| formula | space group | case | method | remark | result |
|---|---|---|---|---|---|
| gaseous WCl2Br2 | - | name: dibromodichlorotungsten | ωB97M-V//ωB97X-D3(BJ) | - | weight of W-centered 5d orbitals in the relaxed anion's excess-electron orbital 70 %; weight of Br-centered 4p orbitals in the relaxed anion's excess-electron orbital 13 %; weight of Cl-centered 3p orbitals in the relaxed anion's excess-electron orbital 12 %; root-mean-square radius of the excess electron's orbital at the optimized anion geometry 1.8 Å |
| perovskite-type SrTiO3/SrZrO3 superlattice with (111) interfaces | - | stress-free P-1 phase, 3/1 cation-plane repeat, pseudocubic a ≤ b ≤ c, monodomain, clamped (constant strain) at 0 K | LDA | the same calculation in r2SCAN+rVV10 missed its lab check; omits the quantum motion that keeps real SrTiO3 non-polar | lowest principal value of the static dielectric constant κ 105; intermediate principal value of the static permittivity tensor 154; static relative permittivity εr (maximum principal value) 217 |
| cadmium-doped ZrO2, monoclinic P21/c polymorph, 9.38% cation-site substitution, 4.69% of O sites vacant as compensation | - | fully relaxed, single Zr29Cd3O61 SQS | LDA | - | mean static relative permittivity at constant strain 19.6; smallest principal component of the clamped static dielectric tensor 17.2; intermediate principal clamped static permittivity ε^S 20.1; ε_max^S (static, largest principal value) 21.7 |
| aqueous cleavage of the Si-O bond of Si(CH2NH2)(OH)2-OSiH3 (a cluster model of a low-k film or a silane's monolayer) by acid hydrolysis with H3O⁺ | - | 3 additional explicit water molecules, 1 M etchant, associative mechanism | B3LYP-D4/C-PCM | this method missed its lab check | Gibbs free energy rise ΔG (25 °C, between the two barrier-defining points of ωB97M-V) 85.3 kJ/mol |
| Al | Fm-3m | - | r2SCAN + transition-state theory with r2SCAN vibrations | this method missed its lab check on diffusion in compounds, but not in pure metals | diffusion activation energy Q of Al for net transport, not tracer diffusion, at 300 °C 1.52 eV; log₁₀(D / cm² s⁻¹) for net Al transport at 100 °C (non-tracer) -21.3; log₁₀(D / cm² s⁻¹) for net Al transport at 300 °C (non-tracer) -14.1; log₁₀(D / cm² s⁻¹) for net Al transport at 400 °C (non-tracer) -12.1; frequency factor D0 for net Al transport (not the tracer value) 0.2 cm²/s; ΔV* for Al diffusion (net transport, not tracer) 0.98 atomic volumes |
| F at the Σ3 (112)[1-10] symmetric tilt grain boundary (coherent twin) in bcc Mo | - | solute in interstitial positions, 1.37 per nm² of boundary area | PBEsol + Landauer transport | the same calculation in r2SCAN missed its lab check on pure metals' clean boundaries | solute contribution to the specific grain boundary resistance 0.121 fΩ m²; resistance-area product 0.763 fΩ m²; average probability of electron reflection 48.6 %; areal Landauer conductance 0.6373 ×10¹⁵ S/m² |
| Nb(CH3O)4* dissociation to Nb(CH3O)3* + CH3O* on NbSi2(10-12)-Si | - | - | harmonic transition-state theory on optB88-vdW//rev-vdW-DF2 | the same calculation in rev-vdW-DF2 missed its lab check on barriers; no saddle was found on the path | log10(k_rev/s⁻¹) at 300 °C, per site at unit coverages 8.2 |
| Ce-substituted Pca2₁ ZrO2, 6.25% of cation sites | - | (111) film, 0% biaxial strain, one Zr30Ce2O64 SQS | r2SCAN+rVV10 | - | calculated density 6.095 g/cc; effective polar phonon frequency ω_eff 297 cm⁻¹ |